{"compound": "gaseous Hf(NMe2)2(NEtMe)", "system": "name: bis(dimethylamido)(ethylmethylamido)hafnium", "method": "binary-encounter-Bethe (BEB) theory on G0W0 levels//ωB97X-D3(BJ)", "remark": "not checked against measurements", "peak total electron-impact ionization cross section [Å²]": 35.2, "electron energy at the peak of the ionization cross section [eV]": 70}
{"compound": "gaseous PhCOOH", "system": "name: benzoic acid", "method": "binary-encounter-Bethe (BEB) theory on G0W0 levels//ωB97X-D3(BJ)", "remark": "this method missed its lab check", "peak total electron-impact ionization cross section [Å²]": 18.5}
{"compound": "gaseous HfCpBr2", "system": "name: dibromo(cyclopentadienyl)hafnium", "method": "binary-encounter-Bethe (BEB) theory on G0W0 levels//ωB97X-D3(BJ)", "remark": "not checked against measurements", "peak total electron-impact ionization cross section [Å²]": 25.2, "electron energy at the peak of the ionization cross section [eV]": 64}
{"compound": "gaseous SFBr", "system": "name: bromofluorosulfur", "method": "binary-encounter-Bethe (BEB) theory on G0W0 levels//ωB97X-D3(BJ)", "remark": "this method missed its lab check", "peak total electron-impact ionization cross section [Å²]": 8.48}
{"compound": "gaseous Mg(OAc)2", "system": "name: bis(acetato)magnesium", "method": "binary-encounter-Bethe (BEB) theory on Hartree-Fock orbitals with an ωB97M-V threshold", "remark": "this method missed its lab check", "peak total electron-impact ionization cross section [Å²]": 15.4}
{"compound": "gaseous Si(OEt)3", "system": "name: triethoxosilicon", "method": "binary-encounter-Bethe (BEB) theory on Hartree-Fock orbitals with an ωB97M-V threshold", "remark": "this method missed its lab check", "peak total electron-impact ionization cross section [Å²]": 22.7}
{"compound": "gaseous CCl4", "system": "name: carbon tetrachloride", "method": "binary-encounter-Bethe (BEB) theory on G0W0 levels//ωB97X-D3(BJ)", "remark": "this method missed its lab check", "peak total electron-impact ionization cross section [Å²]": 15.0}
{"compound": "gaseous Nb(NtBu)Br3", "system": "name: tribromo(tert-butylimido)niobium", "method": "binary-encounter-Bethe (BEB) theory on G0W0 levels//ωB97X-D3(BJ)", "remark": "not checked against measurements", "peak total electron-impact ionization cross section [Å²]": 30.8, "electron energy at the peak of the ionization cross section [eV]": 68}
{"compound": "gaseous GeCl3(OSiH3)", "system": "name: trichloro(siloxy)germane", "method": "binary-encounter-Bethe (BEB) theory on Hartree-Fock orbitals with an ωB97M-V threshold", "remark": "this method missed its lab check", "peak total electron-impact ionization cross section [Å²]": 16.2}
{"compound": "gaseous BiH2", "system": "name: bismuth dihydride", "method": "binary-encounter-Bethe (BEB) theory on G0W0 levels//ωB97X-D3(BJ)", "remark": "this method missed its lab check", "peak total electron-impact ionization cross section [Å²]": 6.33}
{"compound": "gaseous Al(O)Me", "system": "name: methyloxoaluminium", "method": "binary-encounter-Bethe (BEB) theory on G0W0 levels//ωB97X-D3(BJ)", "remark": "this method missed its lab check", "peak total electron-impact ionization cross section [Å²]": 8.33}
{"compound": "gaseous Si(OMe)4", "system": "name: tetramethoxysilane", "method": "binary-encounter-Bethe (BEB) theory on G0W0 levels//ωB97X-D3(BJ)", "remark": "this method missed its lab check", "peak total electron-impact ionization cross section [Å²]": 21.5}
{"compound": "gaseous GeFI3", "system": "name: fluorotriiodogermane", "method": "binary-encounter-Bethe (BEB) theory on Hartree-Fock orbitals with an ωB97M-V threshold", "remark": "this method missed its lab check", "peak total electron-impact ionization cross section [Å²]": 17.9}
{"compound": "gaseous In(OMe)", "system": "name: methoxoindium", "method": "binary-encounter-Bethe (BEB) theory on G0W0 levels//ωB97X-D3(BJ)", "remark": "this method missed its lab check", "peak total electron-impact ionization cross section [Å²]": 9.77}
{"compound": "gaseous GeF2Cl", "system": "name: chlorodifluorogermyl radical", "method": "binary-encounter-Bethe (BEB) theory on G0W0 levels//ωB97X-D3(BJ)", "remark": "this method missed its lab check", "peak total electron-impact ionization cross section [Å²]": 8.22}
{"compound": "gaseous GeF2Br", "system": "name: bromodifluorogermyl radical", "method": "binary-encounter-Bethe (BEB) theory on Hartree-Fock orbitals with an ωB97M-V threshold", "remark": "this method missed its lab check", "peak total electron-impact ionization cross section [Å²]": 7.92}